Simulation summary

Measurements on LiI (Fm-3m) find a zone-centre TO phonon of 144 cm⁻¹ (NaCl structure). At the r2SCANh level, LiI (space group Fm-3m) shows a TO phonon frequency at Γ of 122 cm⁻¹.